Simulation summary

compound & symmetry & case & method & remark & result \\
\hline
Mo3Al & Pm-3n & (210) surface, outer planes as cut: Mo/Al/Mo/AlMo4 at depths of 0.0/0.6/1.1/1.7 Å & rev-vdW-DF2 & not checked against measurements & surface energy (at mid-range chemical potentials) 3.04 J m⁻²; surface energy (Al-poor limit) 3.06 J m⁻²; surface energy (Al-rich limit) 3.03 J m⁻² \\
4H-carborundum & - & B$_{i}$, 4H polytype, charge +2, spin 1/2, about C3v symmetry, nucleus: C with 1 B at 1.67 Å and 4 Si at 1.94 to 2.02 Å, 1.67 Å from the atom with the most spin, mean of 3 alike & DD-PBE0 on HSE06 geometries & - & isotropic ¹³C hyperfine coupling constant 2.69 MHz; dipolar ¹³C hyperfine coupling constant T (A∥ = a$_{iso}$ + 2T) 4.50 MHz; local spin population from Voronoi analysis 0.047 electrons \\
bilayer of MoSSe (S-Mo-Se from the bottom) midway between AbA BcB and AbA CaC stacking & - & sites lettered from the bottom, anions in capitals & optB86b-vdW & not checked against measurements; sensitive to the choice of valence shells & ΔE relative to AbA BcB stacking 19.81 meV per unit cell; interlayer spacing d (between the facing atomic planes) 3.218 Å \\
amorphous mixed oxide of indium, gallium and zinc in the atomic proportions 1:2:1 & - & O atom (bonded to 2 In and 1 Ga at 1.82 to 2.16 Å), defect-free, quenched sample 1 & r2SCAN & such values missed their lab check; a learned potential made the glass & electric quadrupole coupling constant C_Q of the O-17 nucleus 4.65 MHz; asymmetry parameter of the nuclear quadrupole interaction 0.43 \\
the reaction H2O* + F* → HF* + OH* on Mo(110) & - & - & harmonic transition-state theory on rev-vdW-DF2 & this method missed its lab check on barriers & common logarithm of the rate constant of the forward reaction in s⁻¹ per site, at 200 °C and unit coverages 8.1; common logarithm of the rate constant of the forward reaction in s⁻¹ per site, at 300 °C and unit coverages 8.9; common logarithm of the rate constant of the forward reaction in s⁻¹ per site, at 400 °C and unit coverages 9.5; base-10 logarithm of the per-site reverse rate constant in s⁻¹ at 300 °C and unit coverages 10.5 \\
gaseous InH2(NH3)⁻ & - & in loosely held pieces, anion of: amminedihydridoindium & ωB97M-V//ωB97X-D3(BJ) & - & ground-state multiplicity 1 \\
gaseous InCl2(SMe) & - & name: dichloro(methanethiolato)indium & CCSD(T)//ωB97X-D3(BJ) & not checked against measurements & ionisation energy (vertical) 9.76 eV; adiabatic ionisation energy 9.27 eV; EA_vert 0.70 eV; adiabatic electron affinity (AEA) 1.97 eV; first VDE of the corresponding monoanion 3.16 eV \\
CH2CHOH adsorbed on Ni(111) & - & - & optB88-vdW//rev-vdW-DF2 & the same calculation in rev-vdW-DF2 missed its lab check on binding energies & Gibbs free energy change on adsorption (harmonic) at 200 °C and 10 Pa 0.25 eV; Gibbs free energy change on adsorption (harmonic) at 300 °C and 10 Pa 0.51 eV; Gibbs free energy change on adsorption (harmonic) at 400 °C and 10 Pa 0.77 eV \\
single adatom of W on a one-layer-thick WS$_2$ sheet & - & - & HSE06//r2SCAN+rVV10 & the same calculation in r2SCAN+rVV10 missed its lab check on barriers; the adatom is metastable, as it's lower once it enters or rearranges the surface & adatom migration barrier for hopping in the most favorable direction 0.247 eV \\
clean Ge(100)-p(2×2) with buckled dimers & - & O atom (bonded to H and C) of intact adsorbed HCOOH, coverage 0.78 per nm² & HSE06 ΔSCF on r2SCAN+rVV10 geometries & less sure, as electrons probably drifted into a level that the hole pulls down & O 1s XPS binding energy referred to the vacuum level of the surface before adsorption and calibrated to a single measured peak 538.98 eV \\
amorphous HfOF$_2$ (a-HfOF$_2$) & - & reaction Hf* + 4 F* + 3 Al(CH3)3(g) → Hf vacancy + HfF(CH3)3(g) + 3 AlF(CH3)2(g) at a top Hf atom (originally bonded to 6 F), 1.39 nm² cell & ωB97M-V//r2SCAN+rVV10 & r2SCAN+rVV10 missed its lab check on which materials etch; one site of one small amorphous model & overall reaction energy, normalised to the number of atoms removed 3.74 eV \\
yttrium-doped tetragonal ZrO$_2$ (space group P42/nmc) with Y on 6.25% of its cation sites and compensating vacancies on 1.56% of its O sites & - & clamped to the polar phase's (001) plane at -1% biaxial strain, in its own lowest orientation, one quasi-random Zr30Y2O63 cell & HSE06 on r2SCAN+rVV10 geometries & not checked against measurements & energy of the highest filled state with respect to the polar Pca2_1 film's, with the anions as the alignment reference -0.12 eV; anion-aligned conduction band edge, with the polar Pca21 film's conduction band edge as zero 0.68 eV \\